[r²SCAN-D4//ωB97X-D3(BJ)] homogeneous gas reaction WOF4 + H → WOF3 + HF (abstraction by H) (remark: the same calculation in ωB97M-V missed its lab check on activation energies; strong spin-orbit coupling is left out): activation enthalpy at 298 K (from separated reactants, doublet path) = 44.7 kJ/mol
[PW6B95-D3(BJ)//ωB97X-D3(BJ)] the gas-phase protolysis MoCl5 + CH3OH → Mo(CH3O)Cl4 + HCl (remark: the same calculation in ωB97M-V missed its lab check on activation energies): activation enthalpy at 298 K (from separated reactants, doublet path) = 2.0 kJ/mol
[CCSD(T)//PBE0-D3(BJ)] the gas-phase reaction SbH2(SMe) → SbH + MeSH (remark: not checked against measurements; the products need a change of spin): activation enthalpy at 298 K (one step) = 153.2 kJ/mol
[PW6B95-D3(BJ)//ωB97X-D3(BJ)] the gas-phase oxidative addition Ru(CH2CHCHCH2)(CO)2 + NH3 → RuH(CH2CHCHCH2)(NH2)(CO)2 (remark: the same calculation in ωB97M-V missed its lab check on activation energies; part of the path wasn't followed, so the barrier may be higher): activation enthalpy at 298 K (from separated reactants, singlet path) = 101.9 kJ/mol
[CCSD(T)//PBE0-D3(BJ)] the gas-phase reaction Y(OMe)3 + H2O → Y(OH)(OMe)2 + MeOH (remark: not checked against measurements; the saddle lies below the separated products; the reactants first form a complex; the barrier from the reactants' complex may be much higher): activation enthalpy at 298 K (one step, from separated reactants) = -77.4 kJ/mol
[ωB97M-V//PBE0-D3(BJ)] gas-phase reaction GaMe2(NEt2) → GaHMe2 + EtN=CHMe (remark: not checked against measurements): activation enthalpy at 298 K (one step) = 147.6 kJ/mol, Gibbs energy of activation at 298 K and 1 bar (one step) = 151 kJ/mol, Gibbs energy of activation at 500 K and 1 bar (one step) = 151 kJ/mol, Gibbs energy of activation at 700 K and 1 bar (one step) = 151 kJ/mol
[RPBE//PBE0-D3(BJ)] gas-phase reaction SiF2I2 → SiF2 + I2 (remark: the same calculation in ωB97M-V missed its lab check on main-group barriers): activation enthalpy at 298 K (one step) = 273.8 kJ/mol
[ωB97M(2)//PBE0-D3(BJ)] gas-phase reaction InH2(hmds) → InH + SiMe3(NHSiMe3), hmds: bis(trimethylsilyl)amido (remark: not checked against measurements): activation enthalpy at 298 K (one step) = 193.8 kJ/mol
[ωB97M-V//ωB97X-D3(BJ)] gas-phase reaction Ru(EtCp)(dmpd) + Si(NH2)4 → Ru(NHSi(NH2)3)(dmpd) + EtCpH, second reactant: a molecular model of an amino group; surface modeled: silicon nitride; EtCpH: 1-ethylcyclopentadiene, dmpd: 2,4-dimethylpentadienyl (remark: not checked against measurements; the saddle lies below the separated products; another of the model's groups binds in the highest saddle, which may lie too low): activation enthalpy at 298 K (from separated reactants, singlet path) = 157.8 kJ/mol
[PBE0-D3(BJ)//ωB97X-D3(BJ)] PtCl2(CO)2 + SiH(CH3)3 → PtHCl(CO)2 + SiCl(CH3)3 (gas-phase ligand exchange) (remark: not checked against measurements; a far lower saddle may exist): activation enthalpy at 298 K (from separated reactants, singlet path) = 82.8 kJ/mol
[ωB97M-V//PBE0-D3(BJ)] the gas-phase reaction CH2CCHC(CH2)OH → CH2CCCCH2 + H2O (remark: this method missed its lab check on main-group barriers): activation enthalpy at 298 K (one step) = 320.8 kJ/mol
[CCSD(T)//PBE0-D3(BJ)] the gas-phase reaction TiEt(NMe2)3 → TiH(NMe2)3 + C2H4 (remark: not checked against measurements): activation enthalpy at 298 K (one step) = 153.8 kJ/mol
[ωB97M-V] gas-phase reaction BH2(OMe) → BH3 + HCHO (remark: not checked against measurements; the saddle lies below the separated products): activation enthalpy at 298 K (one step) = 235.2 kJ/mol, Gibbs energy of activation at 298 K and 1 bar (one step) = 232 kJ/mol, Gibbs energy of activation at 500 K and 1 bar (one step) = 229 kJ/mol, Gibbs energy of activation at 700 K and 1 bar (one step) = 227 kJ/mol, activation entropy at 298 K and 1 bar (one step) = 11 J/(mol K)
[PBE0-D3(BJ)] the gas-phase reaction Al(CH3CH(CH3)O)(C2H5)2 → Al(C2H5)2(CH3) + CH3CHO (remark: the same calculation in ωB97M-V missed its lab check on main-group barriers; the saddle lies below the separated products): activation enthalpy at 298 K (one step) = 150.6 kJ/mol, activation entropy at 298 K and 1 bar (one step) = -13 J/(mol K)
[ωB97M-V//PBE0-D3(BJ)] gas-phase reaction V(NEt2)4 + H2O → V(NEt2)3(OH) + HNEt2 (remark: not checked against measurements; the barrier from the reactants' complex may be much higher): activation enthalpy at 298 K (one step, from separated reactants) = 27.2 kJ/mol, Gibbs energy of activation at 298 K and 1 bar (one step, from separated reactants) = 81 kJ/mol, Gibbs energy of activation at 500 K and 1 bar (one step, from separated reactants) = 115 kJ/mol, Gibbs energy of activation at 700 K and 1 bar (one step, from separated reactants) = 149 kJ/mol
[PW6B95-D3(BJ)//ωB97X-D3(BJ)] the gas-phase abstraction MoO2(acac)2 + H → MoO2(CH3C(O)CHC(CH2)O)(acac) + H2, acac: acetylacetonate (remark: the same calculation in ωB97M-V missed its lab check on activation energies): activation enthalpy at 298 K (from separated reactants, doublet path) = 17.1 kJ/mol
[ωB97M(2)//PBE0-D3(BJ)] gas-phase reaction Si(tBu)4 → SiH(tBu)3 + Me2C=CH2 (remark: not checked against measurements): activation enthalpy at 298 K (one step) = 388.4 kJ/mol
[ωB97M-V//PBE0-D3(BJ)] the gas-phase reaction CdMe2 + HF → CdMeF + CH4 (remark: not checked against measurements; the barrier from the reactants' complex may be much higher): activation enthalpy at 298 K (one step, from separated reactants) = 33.8 kJ/mol, Gibbs energy of activation at 298 K and 1 bar (one step, from separated reactants) = 67 kJ/mol, Gibbs energy of activation at 500 K and 1 bar (one step, from separated reactants) = 91 kJ/mol, Gibbs energy of activation at 700 K and 1 bar (one step, from separated reactants) = 115 kJ/mol
[ωB97M-V//PBE0-D3(BJ)] gas-phase reaction ZnCl(NMe2) → ZnHCl + MeN=CH2 (remark: not checked against measurements): activation enthalpy at 298 K (one step) = 181.7 kJ/mol, Gibbs energy of activation at 298 K and 1 bar (one step) = 182 kJ/mol, Gibbs energy of activation at 500 K and 1 bar (one step) = 181 kJ/mol, Gibbs energy of activation at 700 K and 1 bar (one step) = 179 kJ/mol
[ωB97M-V//ωB97X-D3(BJ)] gas-phase reaction CH3CH2OH + SiF(OSiH3)3 → HF + Si(OSiH3)3(OCH2CH3), second reactant: a molecular model of a fluoride; surface modeled: silica (remark: not checked against measurements): activation enthalpy at 298 K (from separated reactants, singlet path) = 70.5 kJ/mol
[ωB97M-V//PBE0-D3(BJ)] gas-phase reaction Bi(NHtBu)3 → Bi(NH2)(NHtBu)2 + Me2C=CH2 (remark: not checked against measurements): activation enthalpy at 298 K (one step) = 270.3 kJ/mol, Gibbs energy of activation at 298 K and 1 bar (one step) = 268 kJ/mol, Gibbs energy of activation at 500 K and 1 bar (one step) = 266 kJ/mol, Gibbs energy of activation at 700 K and 1 bar (one step) = 264 kJ/mol
[CCSD(T)//PBE0-D3(BJ)] the gas-phase reaction ZnH(NEtMe) → ZnH2 + MeN=CHMe (remark: not checked against measurements): activation enthalpy at 298 K (one step) = 160.0 kJ/mol
[ωB97M-V//PBE0-D3(BJ)] gas-phase reaction Ti(NMe2)4 → TiH(NMe2)3 + MeN=CH2 (remark: not checked against measurements): activation enthalpy at 298 K (one step) = 196.7 kJ/mol, Gibbs energy of activation at 298 K and 1 bar (one step) = 200 kJ/mol, Gibbs energy of activation at 500 K and 1 bar (one step) = 201 kJ/mol, Gibbs energy of activation at 700 K and 1 bar (one step) = 201 kJ/mol
[PBE0-D3(BJ)] gas-phase reaction P(OiPr)3 + NH3 → P(NH2)(OiPr)2 + iPrOH (remark: not checked against measurements; the barrier from the reactants' complex may be much higher): activation enthalpy at 298 K (one step, from separated reactants) = 200.5 kJ/mol, activation entropy at 298 K and 1 bar (one step, from separated reactants) = -167 J/(mol K)
[PBE0-D3(BJ)] the gas-phase reaction BH2(NEt2) → BH3 + EtN=CHMe (remark: not checked against measurements; the saddle lies below the separated products): activation enthalpy at 298 K (one step) = 199.6 kJ/mol, activation entropy at 298 K and 1 bar (one step) = 0 J/(mol K)
[PBE0-D3(BJ)//ωB97M-V] the gas-phase reaction Pb(OiPr)4 → Pb(OH)(OiPr)3 + propene (remark: not checked against measurements): activation enthalpy at 298 K (one step) = 237.3 kJ/mol
[r²SCAN-D4//PBE0-D3(BJ)] the gas-phase reaction GaH2(NEtMe) → GaH2(NHMe) + C2H4 (remark: not checked against measurements): activation enthalpy at 298 K (one step) = 286.1 kJ/mol
[PBE0-D3(BJ)] gas-phase reaction Ge(NEtMe)4 + NH3 → Ge(NH2)(NEtMe)3 + HNEtMe (remark: not checked against measurements; the barrier from the reactants' complex may be much higher): activation enthalpy at 298 K (one step, from separated reactants) = 123.5 kJ/mol, activation entropy at 298 K and 1 bar (one step, from separated reactants) = -152 J/(mol K)
[PBE0-D3(BJ)//ωB97X-D3(BJ)] vapor-phase oxidative addition (OA) step MoBr4 + NH3 → MoH(NH2)Br4 (remark: the same calculation in ωB97M-V missed its lab check on activation energies): activation enthalpy at 298 K (from separated reactants, singlet path) = 155.4 kJ/mol
[PBE0-D3(BJ)//ωB97X-D3(BJ)] the gas-phase protolysis InCl3 + HI → InCl2I + HCl (remark: the same calculation in ωB97M-V missed its lab check on activation energies): activation enthalpy at 298 K (from separated reactants, singlet path) = -30.0 kJ/mol
[r²SCAN-D4//PBE0-D3(BJ)] gas-phase reaction Rh(hfac)(chd) + H2 → RhH(chd) + Hhfac, chd: 1,3-cyclohexadiene, hfac: hexafluoroacetylacetonato (remark: not checked against measurements; the saddle lies below the separated products; oxidative addition wasn't searched): activation enthalpy at 298 K (one step, from separated reactants) = 93.3 kJ/mol
[ωB97M-V//PBE0-D3(BJ)] the gas-phase reaction SiCl3(StBu) → SiCl3(SH) + Me2C=CH2 (remark: not checked against measurements): activation enthalpy at 298 K (one step) = 178.4 kJ/mol, Gibbs energy of activation at 298 K and 1 bar (one step) = 172 kJ/mol, Gibbs energy of activation at 500 K and 1 bar (one step) = 169 kJ/mol, Gibbs energy of activation at 700 K and 1 bar (one step) = 167 kJ/mol